First-principles data

| crystal | case | method | remark | result |
|---|---|---|---|---|
| erbium-doped wurtzite GaN (50% of cation sites) | stress-free, one quasi-random Ga24Er24N48 cell, single domain | DFT (LDA) | the same calculation in r2SCAN+rVV10 missed its lab check; uncertain, as one strain is very soft | piezoelectric charge constant d33 42.1 pm/V; piezoelectric charge constant d31 -18.3 pm/V; piezoelectric charge constant d15 -2.3 pm/V |
| wz-AlN:Mg,Hf with 12.5% Mg and 12.5% Hf as percentages of all cation sites | stress-free, one quasi-random Al36Mg6Hf6N48 cell, single domain | r2SCAN+rVV10 | this method missed its lab check | piezoelectric charge constant d33 15.3 pm/V; piezoelectric charge constant d31 -5.5 pm/V; piezoelectric charge constant d15 -2.5 pm/V; effective piezoelectric coefficient d33,f of a clamped film along c 9.89 pm/V |
| polar orthorhombic (Pca21) HfO$_2$ with Te on 6.25% of the cation sites | stress-free, one quasi-random Hf30Te2O64 cell, single domain, axis 1 the long one and 3 along the polarization as counted from fluorite | hybrid DFT (HSE06) | not checked against measurements | piezoelectric charge constant d33 -0.9 pm/V; piezoelectric charge constant d31 -4.4 pm/V; piezoelectric charge constant d32 -1.2 pm/V; piezoelectric charge constant d15 -3.6 pm/V; piezoelectric charge constant d24 5.4 pm/V; effective piezoelectric coefficient d33,f of a clamped film along c -2.43 pm/V |
| wurtzite ZnO with Li on 4.17% of the cation sites and In on 4.17% of the cation sites | stress-free, one quasi-random Zn44Li2In2O48 cell, single domain | r2SCAN+rVV10 | this method missed its lab check | piezoelectric charge constant d33 14.7 pm/V; piezoelectric charge constant d31 -7.2 pm/V; piezoelectric charge constant d15 -15.1 pm/V; effective piezoelectric coefficient d33,f of a clamped film along c 6.94 pm/V |
| wz-GaN:Zn,Zr with 25% Zn and 25% Zr as percentages of all cation sites | stress-free, one quasi-random Ga24Zn12Zr12N48 cell, single domain | DFT-PBEsol | the same calculation in r2SCAN+rVV10 missed its lab check | piezoelectric charge constant d33 28.2 pm/V; piezoelectric charge constant d31 -10.2 pm/V; piezoelectric charge constant d15 -4.2 pm/V; effective piezoelectric coefficient d33,f of a clamped film along c 15.53 pm/V |
| polar orthorhombic (Pca21) HfO$_2$ with Ca on 3.12% of the cation sites and compensating vacancies on 1.56% of the O sites | stress-free, one quasi-random Hf31CaO63 cell, single domain, axis 1 the long one and 3 along the polarization as counted from fluorite | hybrid DFT (HSE06) | not checked against measurements | piezoelectric charge constant d33 -1.4 pm/V; piezoelectric charge constant d31 -3.4 pm/V; piezoelectric charge constant d32 -1.8 pm/V; piezoelectric charge constant d15 -3.3 pm/V; piezoelectric charge constant d24 5.2 pm/V; effective piezoelectric coefficient d33,f of a clamped film along c -2.90 pm/V |
| indium-doped wurtzite Al$_{0.67}$Sc$_{0.33}$N (8.33% of cation sites) | stress-free, one quasi-random Al28Sc16In4N48 cell, single domain | hybrid DFT (HSE06) | the same calculation in r2SCAN+rVV10 missed its lab check | piezoelectric charge constant d33 20.1 pm/V; piezoelectric charge constant d31 -7.4 pm/V; piezoelectric charge constant d15 -2.7 pm/V; effective piezoelectric coefficient d33,f of a clamped film along c 11.01 pm/V |
| Al$_{0.75}$Sc$_{0.25}$N:P (wurtzite, 2.08% of anion sites substituted) | stress-free, one quasi-random Al36Sc12PN47 cell, single domain | DFT-PBEsol | the same calculation in r2SCAN+rVV10 missed its lab check | piezoelectric charge constant d33 17.1 pm/V; piezoelectric charge constant d31 -6.3 pm/V; piezoelectric charge constant d15 -2.7 pm/V; effective piezoelectric coefficient d33,f of a clamped film along c 10.27 pm/V |
| wurtzite GaN:Ca (12.5% of cation sites) with compensating N vacancies (4.17% of N sites) | stress-free, one quasi-random Ga42Ca6N46 cell, single domain | DFT (r2SCAN) | the same calculation in r2SCAN+rVV10 missed its lab check; the gap is narrow, which makes responses unsure | piezoelectric charge constant d33 7.8 pm/V; piezoelectric charge constant d31 -4.0 pm/V; piezoelectric charge constant d15 -5.1 pm/V; effective piezoelectric coefficient d33,f of a clamped film along c 5.11 pm/V |
| wurtzite AlN with Li on 8.33% of the cation sites and Hf on 16.7% of the cation sites | stress-free, one quasi-random Al36Hf8Li4N48 cell, single domain | DFT-PBEsol | the same calculation in r2SCAN+rVV10 missed its lab check | piezoelectric charge constant d33 20.0 pm/V; piezoelectric charge constant d31 -7.2 pm/V; piezoelectric charge constant d15 -4.5 pm/V; effective piezoelectric coefficient d33,f of a clamped film along c 11.90 pm/V |
| wz-AlN:Sr,Hf with 25% Sr and 25% Hf as percentages of all cation sites | stress-free, one quasi-random Al24Sr12Hf12N48 cell, single domain | DFT (r2SCAN) | the same calculation in r2SCAN+rVV10 missed its lab check | piezoelectric charge constant d33 18.7 pm/V; piezoelectric charge constant d31 -7.0 pm/V; piezoelectric charge constant d15 -4.6 pm/V; effective piezoelectric coefficient d33,f of a clamped film along c 10.21 pm/V |
| wz-GaN:Mg,Hf with 8.33% Mg and 8.33% Hf as percentages of all cation sites | stress-free, one quasi-random Ga40Mg4Hf4N48 cell, single domain | DFT (LDA) | the same calculation in r2SCAN+rVV10 missed its lab check | piezoelectric charge constant d33 5.7 pm/V; piezoelectric charge constant d31 -2.5 pm/V; piezoelectric charge constant d15 -3.7 pm/V; effective piezoelectric coefficient d33,f of a clamped film along c 3.99 pm/V |
| polar orthorhombic (Pca21) Hf0.5Zr0.5O2 with Gd on 12.5% of the cation sites and Nb on 12.5% of the cation sites | stress-free, one quasi-random Hf12Zr12Gd4Nb4O64 cell, single domain, axis 1 the long one and 3 along the polarization as counted from fluorite | r2SCAN+rVV10 | not checked against measurements; uncertain, as one strain is very soft | piezoelectric charge constant d33 -3.6 pm/V; piezoelectric charge constant d31 -5.2 pm/V; piezoelectric charge constant d32 -2.7 pm/V; piezoelectric charge constant d15 -4.0 pm/V; piezoelectric charge constant d24 9.8 pm/V |
| polar orthorhombic (space group No. 29) Hf$_{0.5}$Zr$_{0.5}$O$_2$ co-substituted with Gd (6.25% of cation sites) and Ga (6.25% of cation sites) plus compensating O-site vacancies (3.12% of O sites) | stress-free, one quasi-random Hf14Zr14Gd2Ga2O62 cell, single domain, axis 1 the long one and 3 along the polarization as counted from fluorite | r2SCAN+rVV10 | not checked against measurements | piezoelectric charge constant d33 -3.2 pm/V; piezoelectric charge constant d31 -0.7 pm/V; piezoelectric charge constant d32 -2.4 pm/V; piezoelectric charge constant d15 -0.2 pm/V; piezoelectric charge constant d24 8.8 pm/V; effective piezoelectric coefficient d33,f of a clamped film along c -4.20 pm/V |
| wurtzite GaN with Yb on 8.33% of the cation sites | stress-free, one quasi-random Ga44Yb4N48 cell, single domain | r2SCAN+rVV10 | this method missed its lab check | piezoelectric charge constant d33 4.6 pm/V; piezoelectric charge constant d31 -2.2 pm/V; piezoelectric charge constant d15 -3.5 pm/V; effective piezoelectric coefficient d33,f of a clamped film along c 3.18 pm/V |
| wurtzite Zn0.67Mg0.33O with Al on 8.33% of the cation sites and compensating vacancies on 4.17% of the cation sites | stress-free, one quasi-random Zn26Mg16Al4O48 cell, single domain | DFT (r2SCAN) | the same calculation in r2SCAN+rVV10 missed its lab check | piezoelectric charge constant d33 21.6 pm/V; piezoelectric charge constant d31 -8.8 pm/V; piezoelectric charge constant d15 -10.2 pm/V; effective piezoelectric coefficient d33,f of a clamped film along c 10.56 pm/V |
| wz-GaN:Zn,Ta with 33.3% Zn and 16.7% Ta as percentages of all cation sites | stress-free, one quasi-random Ga24Zn16Ta8N48 cell, single domain | DFT (LDA) | the same calculation in r2SCAN+rVV10 missed its lab check | piezoelectric charge constant d33 9.7 pm/V; piezoelectric charge constant d31 -3.7 pm/V; piezoelectric charge constant d15 -3.0 pm/V; effective piezoelectric coefficient d33,f of a clamped film along c 6.44 pm/V |
| wurtzite Al$_{0.67}$Sc$_{0.33}$N:Ca (12.5% of cation sites) with compensating N vacancies (4.17% of N sites) | stress-free, one quasi-random Al26Sc16Ca6N46 cell, single domain | hybrid DFT (HSE06) | the same calculation in r2SCAN+rVV10 missed its lab check; linear only in small strains | piezoelectric charge constant d33 46.6 pm/V; piezoelectric charge constant d31 -16.3 pm/V; piezoelectric charge constant d15 -2.8 pm/V; effective piezoelectric coefficient d33,f of a clamped film along c 20.88 pm/V |
| gadolinium-doped wurtzite AlN (41.7% of cation sites) | stress-free, one quasi-random Al28Gd20N48 cell, single domain | r2SCAN+rVV10 | this method missed its lab check | piezoelectric charge constant d33 19.1 pm/V; piezoelectric charge constant d31 -9.0 pm/V; piezoelectric charge constant d15 -7.6 pm/V; effective piezoelectric coefficient d33,f of a clamped film along c 9.05 pm/V |
| wurtzite ZnO with Na on 4.17% of the cation sites and In on 4.17% of the cation sites | stress-free, one quasi-random Zn44Na2In2O48 cell, single domain | r2SCAN+rVV10 | this method missed its lab check | piezoelectric charge constant d33 15.6 pm/V; piezoelectric charge constant d31 -7.4 pm/V; piezoelectric charge constant d15 -15.0 pm/V; effective piezoelectric coefficient d33,f of a clamped film along c 7.16 pm/V |
| wz-ZnO:Na,Ga with 8.33% Na and 8.33% Ga as percentages of all cation sites | stress-free, one quasi-random Zn40Na4Ga4O48 cell, single domain | DFT (r2SCAN) | the same calculation in r2SCAN+rVV10 missed its lab check | piezoelectric charge constant d33 13.5 pm/V; piezoelectric charge constant d31 -6.2 pm/V; piezoelectric charge constant d15 -12.6 pm/V; effective piezoelectric coefficient d33,f of a clamped film along c 6.78 pm/V |
| wurtzite ZnO with Be on 41.7% of the cation sites | stress-free, one quasi-random Zn28Be20O48 cell, single domain | DFT (LDA) | the same calculation in r2SCAN+rVV10 missed its lab check | piezoelectric charge constant d33 5.6 pm/V; piezoelectric charge constant d31 -3.0 pm/V; piezoelectric charge constant d15 -6.4 pm/V; effective piezoelectric coefficient d33,f of a clamped film along c 3.09 pm/V |
| wurtzite Al0.75Sc0.25N with As on 8.33% of the anion sites | stress-free, one quasi-random Al36Sc12N44As4 cell, single domain | DFT (r2SCAN) | the same calculation in r2SCAN+rVV10 missed its lab check | piezoelectric charge constant d33 12.3 pm/V; piezoelectric charge constant d31 -4.2 pm/V; piezoelectric charge constant d15 -2.1 pm/V; effective piezoelectric coefficient d33,f of a clamped film along c 8.69 pm/V |
| polar Pca2₁ ZrO$_2$ with cation-site fractions of 12.5% Gd and 12.5% Ta | stress-free, one quasi-random Zr24Gd4Ta4O64 cell, single domain, axis 1 the long one and 3 along the polarization as counted from fluorite | r2SCAN+rVV10 | not checked against measurements; uncertain, as one strain is very soft | piezoelectric charge constant d33 -4.1 pm/V; piezoelectric charge constant d31 -4.5 pm/V; piezoelectric charge constant d32 -2.7 pm/V; piezoelectric charge constant d15 -3.9 pm/V; piezoelectric charge constant d24 9.7 pm/V |
| wurtzite GaN with Be on 25% of the cation sites and Hf on 25% of the cation sites | stress-free, one quasi-random Ga24Be12Hf12N48 cell, single domain | DFT (LDA) | the same calculation in r2SCAN+rVV10 missed its lab check | piezoelectric charge constant d33 10.7 pm/V; piezoelectric charge constant d31 -4.3 pm/V; piezoelectric charge constant d15 -1.9 pm/V; effective piezoelectric coefficient d33,f of a clamped film along c 6.55 pm/V |
| polar orthorhombic (Pca21) HfO$_2$ with Ti on 12.5% of the cation sites | stress-free, one quasi-random Hf28Ti4O64 cell, single domain, axis 1 the long one and 3 along the polarization as counted from fluorite | DFT-PBEsol | not checked against measurements; functionals disagree widely | piezoelectric charge constant d33 -2.4 pm/V; effective piezoelectric coefficient d33,f of a clamped film along c -4.78 pm/V |
| polar orthorhombic (Pca21) HfO$_2$ with Ti on 6.25% of the cation sites | stress-free, one quasi-random Hf30Ti2O64 cell, single domain, axis 1 the long one and 3 along the polarization as counted from fluorite | DFT (LDA) | not checked against measurements | piezoelectric charge constant d33 -2.4 pm/V; piezoelectric charge constant d31 -2.3 pm/V; piezoelectric charge constant d32 -2.0 pm/V; piezoelectric charge constant d15 -2.6 pm/V; piezoelectric charge constant d24 8.1 pm/V; effective piezoelectric coefficient d33,f of a clamped film along c -3.79 pm/V |
| Ga,F-codoped polar orthorhombic ZrO$_2$ (Pca2₁) with Ga on 3.12% of cation sites and F on 1.56% of anion sites | stress-free, one quasi-random Zr31GaO63F cell, single domain, axis 1 the long one and 3 along the polarization as counted from fluorite | DFT-PBEsol | not checked against measurements | piezoelectric charge constant d33 -2.5 pm/V; piezoelectric charge constant d31 -3.3 pm/V; piezoelectric charge constant d32 -3.0 pm/V; piezoelectric charge constant d15 -4.5 pm/V; piezoelectric charge constant d24 10.2 pm/V; effective piezoelectric coefficient d33,f of a clamped film along c -4.42 pm/V |
| w-AlN with 6.25% Ge and 2.08% compensating vacancies on the cation sublattice | stress-free, one quasi-random Al44Ge3N48 cell, single domain | DFT (LDA) | the same calculation in r2SCAN+rVV10 missed its lab check | piezoelectric charge constant d33 6.6 pm/V; piezoelectric charge constant d31 -2.8 pm/V; piezoelectric charge constant d15 -3.2 pm/V; effective piezoelectric coefficient d33,f of a clamped film along c 4.86 pm/V |
| wurtzite-structure GaN with an overall cation-site Sc fraction of 33.3% and the dopants filling adjacent cation layers along c in turn | stress-free, Ga32Sc16N48 cell, single domain | DFT (r2SCAN) | the same calculation in r2SCAN+rVV10 missed its lab check | piezoelectric charge constant d33 4.9 pm/V; piezoelectric charge constant d31 -2.2 pm/V; piezoelectric charge constant d15 -5.8 pm/V; effective piezoelectric coefficient d33,f of a clamped film along c 3.20 pm/V |
| Sc,F-codoped polar orthorhombic HfO$_2$ (Pca2₁) with Sc on 6.25% of cation sites and F on 3.12% of anion sites | stress-free, one quasi-random Hf30Sc2O62F2 cell, single domain, axis 1 the long one and 3 along the polarization as counted from fluorite | r2SCAN+rVV10 | not checked against measurements | piezoelectric charge constant d33 -1.9 pm/V; piezoelectric charge constant d31 -2.6 pm/V; piezoelectric charge constant d32 -1.9 pm/V; piezoelectric charge constant d15 -2.6 pm/V; piezoelectric charge constant d24 6.0 pm/V; effective piezoelectric coefficient d33,f of a clamped film along c -3.23 pm/V |
| wurtzite GaN:Mg (18.8% of cation sites) with compensating N vacancies (6.25% of N sites) | stress-free, one quasi-random Ga39Mg9N45 cell, single domain | DFT (LDA) | the same calculation in r2SCAN+rVV10 missed its lab check | piezoelectric charge constant d33 4.6 pm/V; piezoelectric charge constant d31 -2.2 pm/V; piezoelectric charge constant d15 -4.7 pm/V; effective piezoelectric coefficient d33,f of a clamped film along c 3.25 pm/V |